First-principles data

compound & system & theory & remark & result \\
\hline
vacancy-compensated Ge-doped zinc-blende Al₀.₆₇Sc₀.₃₃N (Ge on 6.25% and vacancies on 2.08% of cation sites) & relaxed lattice parameters and positions (zero stress), one Al₂₈Sc₁₆Ge₃N₄₈ SQS, no configurational averaging & HSE06 on r2SCAN+rVV10 geometries & this method missed its lab check & calculated VBM–CBM gap (counting any defect levels) 2.95 eV \\
ZrO₂:(Al,V) in the polar Pca2₁ phase, on 9.38% and 9.38% of cation sites respectively & relaxed lattice parameters and positions (zero stress), one Zr₂₆Al₃V₃O₆₄ SQS, no configurational averaging & r2SCAN meta-GGA & not checked against measurements; the polar phase is strongly distorted & calculated VBM–CBM gap (counting any defect levels) 2.29 eV \\
calcium and vanadium co-doped AlN, rocksalt phase, at 8.33% and 4.17% of the cation sites, respectively & relaxed lattice parameters and positions (zero stress), one Al₄₂Ca₄V₂N₄₈ SQS, no configurational averaging & HSE06 on r2SCAN+rVV10 geometries & this method missed its lab check & calculated VBM–CBM gap (counting any defect levels) 1.70 eV \\
La,Ti-codoped t-Hf₀.₅Zr₀.₅O₂ (P42/nmc) with 6.25% La and 3.12% Ti on the cation sublattice and 1.56% of O sites vacant for charge compensation & relaxed lattice parameters and positions (zero stress), one Zr₁₅Hf₁₄La₂TiO₆₃ SQS, no configurational averaging & HSE06 hybrid DFT & not checked against measurements; the tetragonal cell is distorted, and is tetragonal only on average & calculated VBM–CBM gap (counting any defect levels) 5.36 eV \\
wurtzite AlN with Mg on 4.17% of the cation sites and O on 4.17% of the anion sites & stress-free, one quasi-random Al46Mg2N46O2 cell & HSE06 hybrid DFT & this method missed its lab check & calculated VBM–CBM gap (counting any defect levels) 5.32 eV \\
vertical heterostructure of one InSe monolayer on one polar α-In₂Se₃-type Al₂Te₃ monolayer & 1×1 InSe overlayer on the sixfold side of a 1×1 polar layer strained to match it, polarization directed away from the overlayer & optB86b-vdW & not checked against measurements & calculated VBM–CBM gap 0.79 eV \\
tetragonal P42/nmc ZrO₂ with Ba and Nb substituting 3.12% and 6.25% of the cations, respectively & relaxed lattice parameters and positions (zero stress), one Zr₂₉Nb₂BaO₆₄ SQS, no configurational averaging & GGA-PBEsol & not checked against measurements; the tetragonal cell is distorted, and is tetragonal only on average & calculated VBM–CBM gap (counting any defect levels) 3.27 eV \\
GaN (wurtzite), Sb content 4.17% of cation sites & relaxed lattice parameters and positions (zero stress), one Ga₄₆Sb₂N₄₈ SQS, no configurational averaging & GGA-PBEsol & the same calculation in HSE06 missed its lab check & calculated VBM–CBM gap (counting any defect levels) 0.66 eV \\
t-Hf₀.₅Zr₀.₅O₂:Sr (P42/nmc) with 9.38% Sr on the cation sublattice and 4.69% charge-compensating V_O on the O sublattice & relaxed lattice parameters and positions (zero stress), one Zr₁₅Hf₁₄Sr₃O₆₁ SQS, no configurational averaging & DFT-LDA & not checked against measurements; the tetragonal cell is distorted, and is tetragonal only on average; nearer to cubic than to tetragonal & calculated VBM–CBM gap (counting any defect levels) 3.77 eV \\
calcium- and zirconium-codoped wurtzite AlN, with 25% and 25% of cation sites occupied, respectively & unstressed, one Al₂₄Ca₁₂Zr₁₂N₄₈ SQS, +P to −P along the lowest unconstrained path located, 48 f.u. switched & HSE06 on r2SCAN+rVV10 geometries & - & calculated VBM–CBM gap (at the transition state) 2.27 eV \\
rutile modification of TiO₂ & (001)-oriented film, in-plane lattice constants fixed to those of RhO₂, space group P42/mnm & DD-PBE0 on r2SCAN+rVV10 geometries & not checked against measurements & calculated VBM–CBM gap 3.03 eV \\
baddeleyite-type (P21/c) HfO₂ with 1.56% of O sites left empty and no charge compensation of the vacancies & clamping: polar-phase (111) plane at -2% biaxial strain, orientation: lowest in energy for this phase, cell: Hf₃₂O₆₃ & r2SCAN meta-GGA & not checked against measurements; the monoclinic phase is strongly distorted & calculated VBM–CBM gap (counting any defect levels) 2.18 eV \\